DFT results

Within PET-MAD-S 1.6 (machine-learned potential), PbHf$_2$Si$_3$N$_8$ (No. 5) is found to have an enthalpy of formation of -0.91 eV atom⁻¹.

HfPtSe4 (P-3m1) was studied in vdW-DF, where its enthalpy of formation equals -0.85 eV atom⁻¹.

Within PBE+D3(BJ), an isolated sheet of BiCdO$_2$Cl (No. 11) (thickness 1 layer) is found to have an enthalpy of formation of -1.10 eV atom⁻¹.

In experiments on Sc2O3 (cubic, Ia-3), the formation enthalpy is -1909 kJ/mol. Sc$_2$O$_3$ (No. 60) was studied in SCAN, where its enthalpy of formation equals -3.87 eV atom⁻¹.